{"formula": "H-terminated Si(110) (one H per top-layer Si atom)", "case": "reaction Si-H* + MoOCl4 → Si-(MoOCl4·H)*, A = 1.25 nm², P = 10 Pa", "xc": "transition-state theory on r2SCAN+rVV10", "remark": "this method missed its lab check on sticking probabilities; an electron probably moves on adsorption; the path was followed in a higher electronic state; with estimated vibrations", "log10(A / s⁻¹) for the reaction from the adsorbed state at 250 °C": 14.8, "log10 of the surface reaction rate constant relative to the adsorbed state, k in s⁻¹, T = 250 °C": 3.1}
{"formula": "clean (111) surface of copper", "case": "reaction Ru(tmm)(CO)3 → Ru(tmm)(CO)2* + CO* (Ru(tmm)(CO)3 = tricarbonyl(trimethylenemethane)ruthenium) at a full inhibitor layer of butyltrihydroxysilane (bound by Si(nBu)(OH)3 → SiC4H11O3* + ½ H2; 5.4 per nm²), less one molecule per cell,, A = 1.48 nm², P = 10 Pa", "xc": "transition-state theory on r2SCAN+rVV10", "remark": "not checked against measurements; a lower path may exist; a surface atom is drawn up, over an unknown barrier; from a constrained structure, not a true saddle; the inhibitors move aside, over an unknown barrier; the reference layer relaxed to a lower form; with estimated vibrations", "log10(A / s⁻¹) for the reaction from the adsorbed state at 250 °C": 12.6, "log10 of the surface reaction rate constant relative to the adsorbed state, k in s⁻¹, T = 250 °C": -27.9}
{"formula": "clean (0001) surface of cobalt", "case": "reaction Ru(tmm)(CO)3 → C7H5O3Ru* + H* (by C-H scission; Ru(tmm)(CO)3 = tricarbonyl(trimethylenemethane)ruthenium) at a full inhibitor layer of butylphosphonic acid (bound by BuPO3H2 → PC4H10O3* + ½ H2; 5.4 per nm²), A = 1.47 nm², P = 10 Pa", "xc": "transition-state theory on r2SCAN+rVV10", "remark": "not checked against measurements; from a constrained structure, not a true saddle; the inhibitors move aside, over an unknown barrier; with estimated vibrations", "log10(A / s⁻¹) for the reaction from the adsorbed state at 250 °C": 12.2, "log10 of the surface reaction rate constant relative to the adsorbed state, k in s⁻¹, T = 250 °C": -57.5}
{"formula": "bare WC(0001), ending in W", "case": "reaction HfCp(NMe2)3 → Hf(C5H5)(NMe2)2* + NMe2* (HfCp(NMe2)3 = (cyclopentadienyl)tris(dimethylamido)hafnium), 0.88 nm² cell, gas at 10 Pa", "xc": "transition-state theory on r2SCAN+rVV10", "remark": "this method missed its lab check on sticking probabilities; crowded by its periodic images; with estimated vibrations", "log10(A / s⁻¹) for the reaction from the adsorbed state at 250 °C": 13.0, "log10 of the surface reaction rate constant relative to the adsorbed state, k in s⁻¹, T = 250 °C": 5.2}
{"formula": "clean (0001) surface of ruthenium", "case": "reaction [C5H9O2]* + HfCl4 → Cl* + [C5H9O2]HfCl3* at a full inhibitor layer of pivalic acid (bound by tBuCOOH → C5H9O2* + ½ H2; 3.8 per nm²), A = 1.57 nm², P = 10 Pa", "xc": "transition-state theory on r2SCAN+rVV10", "remark": "not checked against measurements; from a constrained structure, not a true saddle; the top may be a constrained point on the way into the layer; with estimated vibrations", "log10(A / s⁻¹) for the reaction from the adsorbed state at 250 °C": 12.0}
{"formula": "β-Si3N4(0001) with 6.0 OH and 6.0 NH per nm², carrying the product of O-H* + Ru(PhEt)(Et-chd) → O-Ru(PhEt)(Et-chd·H)*", "case": "reaction Ru(PhEt)(Et-chd·H)* + H2 → RuH(PhEt)(Et-chd·H)* + H* (with that H on an atom that held the fragment), A = 1.50 nm², P = 10 Pa", "xc": "transition-state theory on r2SCAN+rVV10", "remark": "not checked against measurements; a lower path may exist; the slab has a lower form; with estimated vibrations", "log10(A / s⁻¹) for the reaction from the adsorbed state at 250 °C": 10.7, "log10 of the surface reaction rate constant relative to the adsorbed state, k in s⁻¹, T = 250 °C": 2.4}
{"formula": "a-SiO2 with a surface OH coverage of 4.1 per nm²", "case": "reaction O-[C3H9Si]* + Si(OH)(OtBu)3 → O-Si(OtBu)3* + [C3H9Si]OH (Si(OH)(OtBu)3 = tris(tert-butoxy)(hydroxy)silane) at a full inhibitor layer of (dimethylamino)trimethylsilane (bound by SiMe3(NMe2) + H* → SiC3H9* + C2H7N; 2.8 per nm²), less one molecule per cell,, A = 1.45 nm², P = 10 Pa", "xc": "transition-state theory on r2SCAN+rVV10", "remark": "not checked against measurements; a higher saddle may lie on the way; one patch of a glass that a learned potential made; the slab has a lower form; with estimated vibrations", "log10(A / s⁻¹) for the reaction from the adsorbed state at 250 °C": 12.0, "log10 of the surface reaction rate constant relative to the adsorbed state, k in s⁻¹, T = 250 °C": -19.8}
{"formula": "amorphous HfO2 with 6.7 OH per nm²", "case": "reaction SiMe3(NEt2) → SiMe3* + NEt2* (with one of the surface's OH pulled off it and onto the Si, so that the unit has no bond to the surface; SiMe3(NEt2) = (diethylamino)trimethylsilane), 1.19 nm² cell, gas at 10 Pa", "xc": "transition-state theory on r2SCAN+rVV10", "remark": "this method missed its lab check on sticking probabilities; one patch of a glass that a learned potential made; with estimated vibrations", "log10(A / s⁻¹) for the reaction from the adsorbed state at 250 °C": 11.0, "log10 of the surface reaction rate constant relative to the adsorbed state, k in s⁻¹, T = 250 °C": -4.7}
{"formula": "Ge(100)-(2×1), with one H on each dimer atom", "case": "reaction PCl3 → PCl2* + Cl*, 1.28 nm² cell, gas at 10 Pa", "xc": "transition-state theory on r2SCAN+rVV10", "remark": "this method missed its lab check on sticking probabilities; a structure isn't fully relaxed; an approximate top, which may be no true saddle; other bonds change too; the saddle may be that of another motion", "log10(A / s⁻¹) for the reaction from the adsorbed state at 250 °C": 12.1, "log10 of the surface reaction rate constant relative to the adsorbed state, k in s⁻¹, T = 250 °C": -1.0}
{"formula": "Si0.5Ge0.5(100)-(2×1), with one H on each dimer atom", "case": "reaction MoCl5 → MoCl5* (in which the surface's Si-Ge bond parts), 1.22 nm² cell, gas at 10 Pa", "xc": "transition-state theory on r2SCAN+rVV10", "remark": "this method missed its lab check on sticking probabilities; a structure isn't fully relaxed; one random arrangement of the alloy; other bonds change too; with estimated vibrations", "log10(A / s⁻¹) for the reaction from the adsorbed state at 250 °C": 12.4, "log10 of the surface reaction rate constant relative to the adsorbed state, k in s⁻¹, T = 250 °C": 5.0}
{"formula": "OH-terminated a-WO3 (4.1 OH/nm²) as a model for tungsten native oxide", "case": "reaction [C4H9O3P]H* + MoO2Cl2 → [C4H9O3P]MoO2Cl* + HCl at a full inhibitor layer of butylphosphonic acid (bound by BuPO3H2 + OH* → PC4H10O3* + H2O; 1.4 per nm²), A = 1.46 nm², P = 10 Pa", "xc": "transition-state theory on r2SCAN+rVV10", "remark": "not checked against measurements; one patch of a glass that a learned potential made; with estimated vibrations", "log10(A / s⁻¹) for the reaction from the adsorbed state at 400 °C": 13.3, "log10 of the surface reaction rate constant relative to the adsorbed state, k in s⁻¹, T = 400 °C": 9.3}
{"formula": "bare W(110)", "case": "reaction [C4H9S]* + Al(iBu)3 → iBu* + [C4H9S]Al(iBu)2 (Al(iBu)3 = triisobutylaluminium) at a full inhibitor layer of butanethiol (bound by BuSH → C4H9S* + ½ H2; 6.1 per nm²), less one molecule per cell,, 1.48 nm² cell, gas at 10 Pa", "xc": "transition-state theory on r2SCAN+rVV10", "remark": "not checked against measurements; from a constrained structure, not a true saddle; the reference layer relaxed to a lower form; with estimated vibrations", "log10(A / s⁻¹) for the reaction from the adsorbed state at 250 °C": 11.8, "log10 of the surface reaction rate constant relative to the adsorbed state, k in s⁻¹, T = 250 °C": -28.5}
{"formula": "clean (110) surface of molybdenum", "case": "reaction [C5H14NSi]* + Ta(NtBu)(NMe2)3 → NMe2* + [C5H14NSi]Ta(NtBu)(NMe2)2* (Ta(NtBu)(NMe2)3 = (tert-butylimido)tris(dimethylamido)tantalum) at a full inhibitor layer of (dimethylamino)trimethylsilane (bound by SiMe3(NMe2) → SiC5H14N* + ½ H2; 2.0 per nm²), A = 1.54 nm², P = 10 Pa", "xc": "transition-state theory on r2SCAN+rVV10", "remark": "not checked against measurements; an unconfirmed saddle; with estimated vibrations", "log10(A / s⁻¹) for the reaction from the adsorbed state at 250 °C": 9.7, "log10 of the surface reaction rate constant relative to the adsorbed state, k in s⁻¹, T = 250 °C": -10.0}
{"formula": "amorphous MoO3 with 4.1 OH per nm² (a model of molybdenum's native oxide)", "case": "reaction O-[C4H12NSi]* + Ru(EtCp)2 → O-Ru(EtCp)* + [C4H12NSi]EtCp (Ru(EtCp)2 = bis(ethylcyclopentadienyl)ruthenium) at a full inhibitor layer of bis(dimethylamino)dimethylsilane (bound by SiMe2(NMe2)2 + H* → SiC4H12N* + C2H7N; 2.0 per nm²), less one molecule per cell,, 1.46 nm² cell, gas at 10 Pa", "xc": "transition-state theory on r2SCAN+rVV10", "remark": "not checked against measurements; from a constrained structure, not a true saddle; its electronic state is in doubt; one patch of a glass that a learned potential made; the adsorbed precursor is ionized, so this holds only at about one per cell; with estimated vibrations", "log10(A / s⁻¹) for the reaction from the adsorbed state at 250 °C": 13.5, "log10 of the surface reaction rate constant relative to the adsorbed state, k in s⁻¹, T = 250 °C": -19.9}
{"formula": "wurtzite CoO(0001) with 5.7 bridging OH per nm² (a model of cobalt's native oxide)", "case": "reaction HfCl4 → HfCl3* + Cl* at a full inhibitor layer of butanethiol (bound by BuSH + OH* → C4H9S* + H2O; 5.7 per nm²), less one molecule per cell,, 1.40 nm² cell, gas at 10 Pa", "xc": "transition-state theory on r2SCAN+rVV10", "remark": "not checked against measurements; from a constrained structure, not a true saddle; the top may be a constrained point on the way into the layer; the top of the way in, as none of the reaction's own was located; with estimated vibrations", "log10(A / s⁻¹) for the reaction from the adsorbed state at 250 °C": 13.5, "log10 of the surface reaction rate constant relative to the adsorbed state, k in s⁻¹, T = 250 °C": -1.8}
{"formula": "clean TiN(100)", "case": "reaction InMe3 → InMe2* + Me* (InMe3 = trimethylindium) at a full inhibitor layer of butanethiol (bound by BuSH → C4H9S* + ½ H2; 5.6 per nm²), less one molecule per cell,, A = 1.78 nm², P = 10 Pa", "xc": "transition-state theory on r2SCAN+rVV10", "remark": "not checked against measurements; from a constrained structure, not a true saddle; its electronic state is in doubt; the inhibitors move aside, over an unknown barrier; the reference layer relaxed to a lower form; the top may be a constrained point on the way into the layer; with estimated vibrations", "log10(A / s⁻¹) for the reaction from the adsorbed state at 250 °C": 11.2, "log10 of the surface reaction rate constant relative to the adsorbed state, k in s⁻¹, T = 250 °C": 3.2}
{"formula": "hydroxylated monoclinic ZrO2(-111), with 4.5 bridging OH per nm², carrying the product of O-H* + Ru(EtCp)(NC4H4) → O-Ru(EtCp)* + pyrrole", "case": "reaction Ru(EtCp)* + H2 → RuH* + EtCpH, 1.33 nm² cell, gas at 10 Pa", "xc": "transition-state theory on r2SCAN+rVV10", "remark": "not checked against measurements; a lower path may exist; the precursor's own reaction is doubtful; the products lie above the transition state; the saddle covers only an earlier part of the step; with estimated vibrations", "log10(A / s⁻¹) for the reaction from the adsorbed state at 250 °C": 11.7}
{"formula": "clean NiAl(110)", "case": "reaction Hf(NMe2)4 → C8H23HfN4* + H* (by C-H scission; Hf(NMe2)4 = tetrakis(dimethylamido)hafnium) at a full inhibitor layer of butanethiol (bound by BuSH → C4H9S* + ½ H2; 6.5 per nm²), A = 0.92 nm², P = 10 Pa", "xc": "transition-state theory on r2SCAN+rVV10", "remark": "not checked against measurements; a surface atom is drawn up, over an unknown barrier; crowded by its periodic images; from a constrained structure, not a true saddle; the inhibitors move aside, over an unknown barrier; with estimated vibrations", "log10(A / s⁻¹) for the reaction from the adsorbed state at 250 °C": 8.6, "log10 of the surface reaction rate constant relative to the adsorbed state, k in s⁻¹, T = 250 °C": -56.9}
{"formula": "clean (111) surface of platinum", "case": "reaction Ru(dmpd)2 → Ru(dmpd)* + dmpd* (Ru(dmpd)2 = bis(2,4-dimethylpentadienyl)ruthenium), A = 1.07 nm², P = 10 Pa", "xc": "transition-state theory on r2SCAN+rVV10", "remark": "this method missed its lab check on sticking probabilities; a higher saddle may lie on the way; an unconfirmed saddle; its electronic state is in doubt; the adsorbed molecule has a nearly broken bond; with estimated vibrations", "log10(A / s⁻¹) for the reaction from the adsorbed state at 250 °C": 13.8, "log10 of the surface reaction rate constant relative to the adsorbed state, k in s⁻¹, T = 250 °C": -3.3}
{"formula": "a-Al2O3 with a surface OH coverage of 7.2 per nm²", "case": "reaction O-H* + WOCl4 → O-WOCl3* + HCl at a full inhibitor layer of aniline (bound by aniline + OH* → C6H6N* + H2O; 4.5 per nm²), less one molecule per cell,, A = 1.11 nm², P = 10 Pa", "xc": "transition-state theory on r2SCAN+rVV10", "remark": "not checked against measurements; from a constrained structure, not a true saddle; one patch of a glass that a learned potential made; the slab has a lower form; the true top may be higher; with estimated vibrations", "log10(A / s⁻¹) for the reaction from the adsorbed state at 400 °C": 13.2, "log10 of the surface reaction rate constant relative to the adsorbed state, k in s⁻¹, T = 400 °C": -2.2}
{"formula": "wurtzite ZnO(0001) surface hydroxylated with 5.6 OH/nm² at bridging sites", "case": "reaction O-H* + Hf(NMe2)4 → O-Hf(NMe2)3* + HNMe2 (Hf(NMe2)4 = tetrakis(dimethylamido)hafnium) at a full inhibitor layer of butanethiol (bound by BuSH + OH* → C4H9S* + H2O; 5.5 per nm²), less one molecule per cell,, A = 1.44 nm², P = 10 Pa", "xc": "transition-state theory on r2SCAN+rVV10", "remark": "not checked against measurements; a higher saddle may lie on the way; the polar slab has an unscreened field; with estimated vibrations", "log10(A / s⁻¹) for the reaction from the adsorbed state at 250 °C": 7.7}